{"compound": "ZnCN2", "space_group": "I-42d", "system": "holes", "method": "HSE06 with spin–orbit coupling", "thermoelectric power at 300 K and a carrier density of 1e+18 cm⁻³ [μV K⁻¹]": 718, "thermoelectric power at 300 K and a carrier density of 1e+19 cm⁻³ [μV K⁻¹]": 519, "thermoelectric power at 300 K and a carrier density of 1e+20 cm⁻³ [μV K⁻¹]": 321, "thermoelectric power at 300 K and a carrier density of 1e+21 cm⁻³ [μV K⁻¹]": 127}
{"compound": "trigonal Sr3Ga3Ge2TaO14", "space_group": "P321, #150", "system": "holes", "method": "r2SCAN with spin–orbit coupling", "remark": "The holes are so heavy that they may hop rather than move in bands, which the calculation assumes", "thermoelectric power at 300 K and a carrier density of 1e+18 cm⁻³ [μV K⁻¹]": 755, "thermoelectric power at 300 K and a carrier density of 1e+19 cm⁻³ [μV K⁻¹]": 557, "thermoelectric power at 300 K and a carrier density of 1e+20 cm⁻³ [μV K⁻¹]": 360, "thermoelectric power at 300 K and a carrier density of 1e+21 cm⁻³ [μV K⁻¹]": 164}